Calculated properties

1. SnNi₆As (P4/mmm): HSE12s theoretical band gap 0.0 eV
2. Ga4N2PSb (Cm): LDA theoretical band gap 0.0 eV
3. wurtzite cadmium(II) sulfide: mBEEF theoretical band gap 1.9 eV [experiment: band gap 2.41 eV (wurtzite, direct)]
4. B₃As₂N (Cmc2₁): LDA+SOC theoretical band gap 1.7 eV